Computed values

r2SCAN run on Cs₂B₁₂Cl₁₂ (R3̄) finished: elastic constant (C15) = -0.5 GPa
r2SCAN run on SrCaZnSi₃ (Fmmm) finished: wavelength (dip in reflectance) = 620 nm, reflectance (dip in reflectance) = 28 %
r2SCAN run on Sc8PtCu2 (C2/m) finished: electrons per atom (filled shells, Sc 3d) = 1.9, band centre from the Fermi level (filled shells, Sc 3d) = -1.45 eV, electrons per atom (filled shells, Pt 5d) = 8.9, band centre from the Fermi level (filled shells, Pt 5d) = -4.12 eV, electrons per atom (filled shells, Cu 3d) = 9.6, band centre from the Fermi level (filled shells, Cu 3d) = -3.57 eV
r2SCAN run on ScIrCuIn (F4̄3m) finished: interband ε2 (0.5 eV) = 62, interband ε2 (0.75 eV) = 34, interband ε2 (1 eV) = 19, interband ε2 (1.25 eV) = 7.9, interband ε2 (1.5 eV) = 11, interband ε2 (2 eV) = 12
r2SCAN run on Ba₂Pt₇In₁₂ (P6̄) finished: nearest neighbours (Pt–In) = 2.72 Å, nearest neighbours (Ba–In) = 3.49 Å, nearest neighbours (Ba–Pt) = 3.50 Å
r2SCAN+rVV10 run on SrCaCdBi2 (Cmc21) finished: quadrupole coupling size (Ca) = 0.805 MHz, highest NQR line (Ca) = 0.171 MHz, field gradient Vzz (Cd) = -3.23 ×10²¹ V/m², field gradient's asymmetry (Cd) = 0.96
r2SCAN+rVV10 run on GeSb₄S₇ (P3̄m1) finished: bulk modulus = 39 GPa
r2SCAN run on SrIn4Sn (P6/mmm) finished: volume = 27.8 Å³/atom
r2SCAN run on NdNi2As2 (I4/mmm) finished: reflectance (450 nm) = 40 %, reflectance (550 nm) = 48 %, reflectance (633 nm) = 56 %, reflectance (650 nm) = 56 %
r2SCAN run on Sc₄ZrCo (C2/m) finished: elastic constant (C44) = 46.0 GPa, elastic constant (C55) = 36.2 GPa, elastic constant (C66) = 36.6 GPa, elastic constant (C15) = -7.2 GPa, elastic constant (C25) = -6.5 GPa, elastic constant (C35) = 8.1 GPa
r2SCAN run on Ba(SCN)2 (C2/c) finished: field gradient Vzz (N) = -3.92 ×10²¹ V/m², field gradient's asymmetry (N) = 0.26, quadrupole coupling size (N) = 1.94 MHz, highest NQR line (N) = 1.58 MHz, field gradient Vzz (S) = 21.4 ×10²¹ V/m², field gradient's asymmetry (S) = 0.08
r2SCAN run on ordered ScIn₀.₇₅Ga₀.₂₅ (P4/mmm) finished: electrons per atom (filled shells, Ga 4s) = 1.2, band centre from the Fermi level (filled shells, Ga 4s) = -6.60 eV, electrons per atom (filled shells, Ga 4p) = 2.5, band centre from the Fermi level (filled shells, Ga 4p) = -2.51 eV
r2SCAN run on Sc5Ru3 (P4/mmm) (remark: metallic, and in good metals electrons carry most of the heat) finished: bulk over shear modulus = 2.00, longitudinal sound speed = 5.24 km/s, transverse sound speed = 2.87 km/s, mean sound speed = 3.20 km/s, Debye temperature = 358 K, minimum lattice thermal conductivity = 0.86 W/(m K)
r2SCAN run on Sr2TbInS5 (Cmc21) finished: distance to the next valence band = 0.03 eV
r2SCAN+rVV10 run on Tl3U3TiS8 (R-3m) finished: magnetisation = 0.26 T, spin polarisation at Fermi level = 100 %
r2SCAN+rVV10 run on BaCuSiTe₃ (Pc) finished: bulk modulus = 27 GPa